Computed values

r2SCAN run on Ir1 Ru2 Ti3 in I4/mmm, tetragonal, I4/mmm atomic arrangement with 67% mixed pairs finished: electronic density of states near the Fermi level (within about 0.4 eV) = 0.869 states/eV per atom, energy relative to the P4/mmm ordering = -7.735 meV/atom
r2SCAN run on Ba1 Ca1 Fe1 O6 Sr1 in P4/nmm, tetragonal finished: net spin moment = 0.40 μ_B/atom
WC run on Li3 Mg1 Ru4 Zn4 in Cm, monoclinic (remark: doubtful: it includes the strain energy of another functional's geometry) finished: enthalpy of formation = 0.06 eV atom⁻¹
PET-MAD-S 1.6 (machine-learned potential) run on Al4BAs4Sb in R3m (remark: without LO-TO splitting) finished: highest optical phonon frequency at Γ = 616 1/cm